Simulation summary

crystal; symmetry; theory; remark; formation energy [eV per atom]
Ca4Co4B3C; I4mm; OFR2; doubtful: it includes the strain energy of another functional's geometry; -0.33
TiPdNiAl; F-43m; vdW-DF-cx; doubtful: it includes the strain energy of another functional's geometry; -0.67
ordered SiSe0.5S0.5; P1; rev-vdW-DF2; -; -0.37
Nb2ReWSe8; Cm; r2SCAN-L; doubtful: it includes the strain energy of another functional's geometry; -0.74
Ca2HfPbO6; P21/c; HSE06; -; -2.59
MgYPd; P-62m; PET-MAD-S 1.6 (machine-learned potential); -; -0.71
Zr4IrPt; P4/mcc; HSE06; doubtful: it includes the strain energy of another functional's geometry; -0.80
Mg2Si2P3As; C2; PBEsol; -; -0.38
Cu3IrIn8; Pm-3m; r2SCAN+D3(BJ)-ATM+SOC; -; -0.12
Ca4Ag2BiSbS8; C2/m; TM; doubtful: it includes the strain energy of another functional's geometry; -1.19
BaZnIn4; Cmcm; PBEsol; -; -0.29
Hf2BC3; Imm2; RPA@r2SCAN; -; -0.09
SnGe5Se3S3; Cm; LDA; doubtful: it includes the strain energy of another functional's geometry; -0.37
Mg3Ga2Al; Ibam; PBEsol; -; -0.11
Pd3Au3Ag3InSn5; R3; PET-OMat-S (machine-learned potential); -; -0.17
Cs2UBr6; Fm-3m; PBEsol; -; -1.70
La5Ag3; P4/mmm; HSE06; doubtful: it includes the strain energy of another functional's geometry; -0.18
Al5GaTe6; Cm; HSE06+D3(BJ); -; -0.39
Au2InSn; R3m; PET-OMat-S (machine-learned potential); -; -0.17
ZrNiCu4; F-43m; r2SCAN+rVV10; -; -0.16
Y3WHf3N8; R-3m; r2SCAN; -; -1.74
K5AuP2; R-3m; mBEEF; doubtful: it includes the strain energy of another functional's geometry; -0.48
Ba2CaBiO6; R-3; r2SCAN; -; -2.24
Au5Ga2Sn2; P-1; vdW-DF-cx; doubtful: it includes the strain energy of another functional's geometry; -0.18